First-principles data

When NaLiNb2O4 (P-3m1) (1 + 1 superlattice) is calculated with r2SCAN (remark: doubtful), the mean electron effective mass is 1.50 m_e.

We ran vdW-DF-cx on monoclinic NbO4Sc (#12) and found that its mean electron effective mass is 0.99 m_e.

We ran PBEsol on rhombohedral CsF6Rb2Rh (#148) (remark: doubtful) and found that its mean electron effective mass is 2.99 m_e.

We ran AK13 on triclinic AlGaMgSSeTe2 (#1) and found that its mean electron effective mass is 0.71 m_e.

When monoclinic Cd6Se5Te (#8) is calculated with PBEsol (remark: doubtful: the gap is so narrow that the bands may be inverted), the mean electron effective mass is 0.04 m_e.

When tetragonal BiOPSr4 (#107) is calculated with PBEsol+D3, the mean electron effective mass is 0.20 m_e.

When trigonal CaMg2Sb2 (#164) (ε_biax = +3% in the (0001) plane, all other strains zero) is calculated with GLLB-SC, the mean electron effective mass is 0.32 m_e.

When orthorhombic GaLuO3 (#74) is calculated with PBEsol, the mean electron effective mass is 0.37 m_e.

When tetragonal Au2GeTe4Zn (#82) is calculated with HISS, the mean electron effective mass is 0.04 m_e.

When trigonal BaBe2P2 (#164) is calculated with r2SCAN, the mean electron effective mass is 0.36 m_e.

When orthorhombic GaLaOSe2 (#39) is calculated with PBEsol, the mean electron effective mass is 1.34 m_e.

We ran HSE06+D3(BJ) on monoclinic FScSe (#12) and found that its mean electron effective mass is 0.76 m_e.